## orthorhombic Sm2SnS5 (space group No. 55)
r2SCAN meta-GGA results
rms vibrational amplitude of Sm in the a direction at 298 K: 0.097 Å
root-mean-square displacement of samarium atoms along b at 298 K: 0.080 Å
rms thermal displacement of Sm atoms parallel to c at 298 K: 0.071 Å
rms vibrational amplitude of Sn in the a direction at 298 K: 0.090 Å
root-mean-square displacement of tin atoms along b at 298 K: 0.079 Å
rms thermal displacement of Sn atoms parallel to c at 298 K: 0.073 Å

## LuBi2O4I (space group P4/mmm)
r2SCAN meta-GGA results
rms thermal displacement of Lu atoms parallel to c at 298 K: 0.089 Å
Lu RMS displacement ⊥ c at 298 K: 0.073 Å
rms thermal displacement of Bi atoms parallel to c at 298 K: 0.077 Å
Bi RMS displacement ⊥ c at 298 K: 0.074 Å
rms thermal displacement of O atoms parallel to c at 298 K: 0.096 Å
O RMS displacement ⊥ c at 298 K: 0.081 Å

## rhombohedral Ba2SrB6O12 (space group No. 167)
r2SCAN meta-GGA results
rms thermal displacement of Ba atoms parallel to c at 298 K: 0.126 Å
Ba RMS displacement ⊥ c at 298 K: 0.094 Å
rms thermal displacement of Sr atoms parallel to c at 298 K: 0.112 Å
Sr RMS displacement ⊥ c at 298 K: 0.096 Å
rms thermal displacement of B atoms parallel to c at 298 K: 0.135 Å
B RMS displacement ⊥ c at 298 K: 0.090 Å

## ThCu2 (space group P6/mmm)
r2SCAN meta-GGA results
rms thermal displacement of Th atoms parallel to c at 298 K: 0.086 Å
Th RMS displacement ⊥ c at 298 K: 0.094 Å
rms thermal displacement of Cu atoms parallel to c at 298 K: 0.127 Å
Cu RMS displacement ⊥ c at 298 K: 0.089 Å